Ni<sub>3</sub>PtSi<sub>4</sub> (Pm); r2SCAN; Im ε<sub>inter</sub> at ħω = 0.5 eV 40; Im ε<sub>inter</sub> at ħω = 0.75 eV 21; Im ε<sub>inter</sub> at ħω = 1 eV 15; Im ε<sub>inter</sub> at ħω = 1.25 eV 13; Im ε<sub>inter</sub> at ħω = 1.5 eV 15; Im ε<sub>inter</sub> at ħω = 2 eV 18
Sr<sub>2</sub>RuAuN (P4/mmm); r2SCAN; Im ε<sub>inter</sub> at ħω = 0.5 eV 19; Im ε<sub>inter</sub> at ħω = 0.75 eV 25; Im ε<sub>inter</sub> at ħω = 1 eV 23; Im ε<sub>inter</sub> at ħω = 1.25 eV 19; Im ε<sub>inter</sub> at ħω = 1.5 eV 14; Im ε<sub>inter</sub> at ħω = 2 eV 9.2
Y<sub>3</sub>Pt<sub>2</sub>Ga<sub>9</sub> (Immm); r2SCAN; Im ε<sub>inter</sub> at ħω = 3 eV 18; Im ε<sub>inter</sub> at ħω = 5 eV 9.0
Y<sub>2</sub>Mg<sub>3</sub>Ni<sub>2</sub> (Cmmm); r2SCAN; Im ε<sub>inter</sub> at ħω = 0.5 eV 48; Im ε<sub>inter</sub> at ħω = 0.75 eV 47; Im ε<sub>inter</sub> at ħω = 1 eV 54; Im ε<sub>inter</sub> at ħω = 1.25 eV 35; Im ε<sub>inter</sub> at ħω = 1.5 eV 26; Im ε<sub>inter</sub> at ħω = 2 eV 17
CaLa<sub>4</sub>P<sub>5</sub> (Immm); r²SCAN+rVV10; Im ε<sub>inter</sub> at ħω = 0.5 eV 16; Im ε<sub>inter</sub> at ħω = 0.75 eV 4.6; Im ε<sub>inter</sub> at ħω = 1 eV 5.5; Im ε<sub>inter</sub> at ħω = 1.25 eV 6.7; Im ε<sub>inter</sub> at ħω = 1.5 eV 7.1; Im ε<sub>inter</sub> at ħω = 2 eV 5.6
Ag<sub>2</sub>Zn<sub>7</sub>Al<sub>2</sub> (C2/m); r2SCAN; Im ε<sub>inter</sub> at ħω = 3 eV 13; Im ε<sub>inter</sub> at ħω = 5 eV 2.4
PdPt<sub>2</sub> (I4/mmm); r2SCAN; Im ε<sub>inter</sub> at ħω = 3 eV 11; Im ε<sub>inter</sub> at ħω = 5 eV 4.4
Sc<sub>4</sub>BCl<sub>6</sub> (Pbam); r2SCAN; Im ε<sub>inter</sub> at ħω = 3 eV 1.7; Im ε<sub>inter</sub> at ħω = 5 eV 1.3